Computed values

[r2SCAN] orthorhombic LaInOSe2 (Aem2): density ρ = 6.13 g/cm³
[r2SCAN] orthorhombic Zr6AgZn5 (Immm): closest Zr–Zn contact distance = 2.87 angstrom, closest Zr–Ag contact distance = 2.92 angstrom
[r2SCAN shifted to the HSE06 gap] monoclinic CaCuF5 (C2/c): long-wavelength index of refraction = 1.61, electronic part of the relative permittivity (εel) = 2.60, n(589 nm) = 1.66, optical birefringence (λ → ∞) = 0.109, birefringence at 589 nm = 0.154, Abbe number = 15
[r2SCAN] SrAuIn2Ge (I4mm): shear modulus G = 25.0 GPa, E = 65.8 GPa, Poisson's ratio = 0.32, density ρ = 7.90 g/cm³, modulus of hydrostatic compression = 59.8 GPa, universal anisotropy index (5G_V/GR + KV/KR − 6) = 0.43
[r2SCAN] tetragonal MgZrTi (P4/nmm): plasma frequency = 3.15 eV, root-mean-square Fermi velocity = 2.82 ×10⁵ m/s, ρλ = 15.4 ×10⁻¹⁶ Ω m², smallest intraband plasma frequency = 1.73 eV, Drude plasma energy (maximum over directions) = 3.65 eV, ρλ along the most favorable axis = 11.5 ×10⁻¹⁶ Ω m²
[r2SCAN+U] tetragonal Rb2MoOF5 (I4mm): V/N = 18.3 Å³/atom
[r2SCAN+rVV10] cubic (H3O)SbF6 (I213): elastic stiffness C11 = 38.1 GPa, elastic stiffness C12 = 20.0 GPa, elastic stiffness C44 = 15.5 GPa
[r2SCAN] MgNbRu2 (Fm-3m): calculated bandgap = 0.00 eV
[r2SCAN+U] monoclinic TmMoO4 (C2/c): electron DOS effective mass = 1.3 m_e, effective density of states in the conduction band at 300 K = 3.8e+19 per cm³, energy offset of the next same-spin conduction band = 0.60 eV, mh* = 7.0 m_e, hole density-of-states effective mass = 10 m_e, valence band effective density of states Nv at 300 K = 8.2e+20 per cm³
[r2SCAN] cubic potassium antimony hexafluoride: band-gap shift per unit pressure = 20.2 meV/GPa, calculated band gap volume deformation potential = -0.40 eV, calculated volume deformation potential of the minimum direct band gap = -0.82 eV, modulus of hydrostatic compression = 19.8 GPa
[r2SCAN] orthorhombic CrPt5 (Cmmm): formation energy per atom = -0.24 eV/atom
[r2SCAN] rhombohedral PtAg2Au (R-3m): elastic stiffness C11 = 242 GPa, elastic stiffness C12 = 125 GPa, elastic stiffness C13 = 108 GPa, elastic stiffness C33 = 221 GPa, elastic stiffness C44 = 28.1 GPa, elastic stiffness C14 = 13.3 GPa
[r2SCAN] Sc2Pt4GaSi (Amm2): ε1 at 633 nm = 7.9, Im(ε) at 633 nm = 21
[r2SCAN] rhombohedral PdSiF6 (R-3): V/N = 11.7 Å³/atom
[r2SCAN+U] tetragonal MgMnInO4 (P4122): principal EFG component Vzz at the Mg site = 1.54 ×10²¹ V/m², quadrupole asymmetry parameter for magnesium = 0.69, Mg quadrupolar coupling constant CQ (absolute value) = 7.39 MHz, highest ν_NQR(Mg) = 2.06 MHz, principal EFG component Vzz at the Mn site = -3.86 ×10²¹ V/m², quadrupole asymmetry parameter for manganese = 0.28
[r2SCAN+rVV10] tetragonal Cs3Sn2Cl7 (I4/mmm): electron DOS effective mass = 0.88 m_e, effective density of states in the conduction band at 300 K = 2.1e+19 per cm³, gap to the next-higher conduction band = 0.00 eV, mh* = 0.21 m_e, hole density-of-states effective mass = 0.55 m_e, valence band effective density of states Nv at 300 K = 1e+19 per cm³